First-principles data

Compound; Symmetry; experimental value; Theory; Result
LiCrSe2; R-3m; -; PBE; "D_calc 4.85 g/cm^3; E_compound − E_competing phases 23 meV per atom; E_coh per atom 3.57 eV/atom"
MnNi6Ge4Si2; P6/mmm; -; PBE; "D_calc 7.47 g/cm^3; E_compound − E_competing phases 89 meV per atom; E_coh per atom 4.64 eV/atom; N(E_F) 0.33 per eV per atom"
PbBi2Te4; R3m; PbBi2Te4 (trigonal, R-3m): density = 7.92 g/cm³; r2SCAN+rVV10; "D_calc 7.75 g/cm^3; E_compound − E_competing phases 30 meV per atom; E_coh per atom 2.91 eV/atom"
FeHf(PO4)2; C2/m; -; r2SCAN+U; "D_calc 4.85 g/cm^3; E_compound − E_competing phases 17 meV per atom"